Simulation summary

formula, symmetry, system, method, remark, result
zincblende beryllium telluride, -, "biaxial ε∥ = -1.6%, (001) plane", PET-MAD-S 1.6 (machine-learned potential), -, E_strained − E_unstrained 3.450 meV/atom; average of the two in-plane principal stresses (tension taken as positive) -1.607 GPa
cubic strontium chloride, -, "ε_[111] = -1.5%, uniaxial", PET-OMat-S (machine-learned potential), -, E_strained − E_unstrained 0.520 meV/atom; uniaxial tensile stress (negative in compression) -0.391 GPa
B1 lithium fluoride, -, "ε_[001] = +3%, uniaxial", PET-MAD-S 1.6 (machine-learned potential), -, E_strained − E_unstrained 2.090 meV/atom; uniaxial tensile stress (negative in compression) 2.615 GPa
trigonal SiC (silicon carbide), P3m1, "ε_[1-100] = -1%, uniaxial", Tersoff (force field), -, E_strained − E_unstrained 1.448 meV/atom; uniaxial tensile stress (negative in compression) -4.399 GPa
zinc-blende CdTe, F-43m, -2% uniaxial strain along [111], Stillinger-Weber (force field), -, E_strained − E_unstrained 1.901 meV/atom; uniaxial tensile stress (negative in compression) -0.875 GPa
LiBC, P63/mmc, -0.5% uniaxial strain along [1-100], DFT-PBE, -, E_strained − E_unstrained 0.416 meV/atom; uniaxial tensile stress (negative in compression) -3.169 GPa
zincblende boron arsenide, -, "(001) plane strained biaxially by +3%, remaining dimensions unchanged", PET-OMat-S (machine-learned potential), -, E_strained − E_unstrained 23.11 meV/atom; average of the two in-plane principal stresses (tension taken as positive) 8.329 GPa
ZnSiN2, P3m1, +2% biaxial strain in the (0001) plane, PET-OMat-S (machine-learned potential), -, E_strained − E_unstrained 9.594 meV/atom; average of the two in-plane principal stresses (tension taken as positive) 7.074 GPa
antifluorite rubidium selenide, Fm-3m, "(001) plane strained biaxially by -2.25%, remaining dimensions unchanged", revTPSS, -, E_strained − E_unstrained 4.932 meV/atom; average of the two in-plane principal stresses (tension taken as positive) -0.820 GPa
cubic cadmium sulfide, F-43m, "biaxial ε∥ = -3.6%, (001) plane", Stillinger-Weber (force field), -, E_strained − E_unstrained 25.83 meV/atom; average of the two in-plane principal stresses (tension taken as positive) -4.850 GPa
rhombohedral ordered Ga0.5Al0.5N, R3m, "(0001) plane strained biaxially by +1.6%, remaining dimensions unchanged", PET-MAD-S 1.6 (machine-learned potential), -, E_strained − E_unstrained 8.669 meV/atom; average of the two in-plane principal stresses (tension taken as positive) 7.686 GPa
Mg2SiO4, Fd-3m, +0.8% biaxial strain in the (001) plane, PET-MAD-S 1.6 (machine-learned potential), -, E_strained − E_unstrained 1.323 meV/atom; average of the two in-plane principal stresses (tension taken as positive) 2.809 GPa
BeZnS2, P3m1, +1.5% biaxial strain in the (0001) plane, DFT-PBE, -, E_strained − E_unstrained 3.566 meV/atom; average of the two in-plane principal stresses (tension taken as positive) 2.387 GPa
CuAu-ordered GaP0.5As0.5, -, "biaxial ε∥ = -2%, (001) plane", GFN1-xTB (tight binding), -, E_strained − E_unstrained 6.182 meV/atom; average of the two in-plane principal stresses (tension taken as positive) -2.157 GPa
tetragonal AlB2N3, I-4m2, "biaxial ε∥ = +1.6%, (001) plane", MACE-MPA-0+D3(BJ) (machine-learned potential), -, E_strained − E_unstrained 5.696 meV/atom; average of the two in-plane principal stresses (tension taken as positive) 7.791 GPa
antifluorite sodium selenide, Fm-3m, "biaxial ε∥ = +1%, (110) plane", DFT (LDA), -, E_strained − E_unstrained 0.878 meV/atom; average of the two in-plane principal stresses (tension taken as positive) 0.555 GPa
trigonal YAlN2 (yttrium aluminum nitride), P3m1, "(0001) plane strained biaxially by +3%, remaining dimensions unchanged", MACE-MPA-0+D3(BJ) (machine-learned potential), -, E_strained − E_unstrained 20.49 meV/atom; average of the two in-plane principal stresses (tension taken as positive) 7.106 GPa
fluorite-type platinum dialuminide, Fm-3m, "biaxial ε∥ = +3%, (110) plane", DFT-r2SCAN, doubtful, E_strained − E_unstrained 14.21 meV/atom
KTaO3, Pm-3m, "-4.5% uniaxial strain along [001], other dimensions held", DFT-r2SCAN, -, E_strained − E_unstrained 44.68 meV/atom; uniaxial tensile stress (negative in compression) -26.54 GPa
tetragonal Sc2GaN3 (scandium gallium nitride), I4/mmm, "uniaxially strained by -4.5% along [001], zero transverse strain", DFT-PBEsol, -, E_strained − E_unstrained 30.58 meV/atom; uniaxial tensile stress (negative in compression) -21.74 GPa
cubic MgO (magnesium oxide), Fm-3m, "biaxial ε∥ = +2%, (110) plane", DFT-PBEsol, -, E_strained − E_unstrained 8.109 meV/atom; average of the two in-plane principal stresses (tension taken as positive) 7.140 GPa
cubic HfPtSi (hafnium platinum silicide), F-43m, "biaxial ε∥ = +1.5%, (111) plane", rSCAN, -, E_strained − E_unstrained 8.130 meV/atom; average of the two in-plane principal stresses (tension taken as positive) 4.631 GPa
trigonal ordered Ga0.5Al0.5P, P3m1, "ε_[0001] = -2%, uniaxial", PET-OMat-S (machine-learned potential), -, E_strained − E_unstrained 4.335 meV/atom; uniaxial tensile stress (negative in compression) -3.280 GPa
Cd2STe, P-4m2, +0.75% biaxial strain in the (001) plane, DFT-PBE, -, E_strained − E_unstrained 0.621 meV/atom; average of the two in-plane principal stresses (tension taken as positive) 0.326 GPa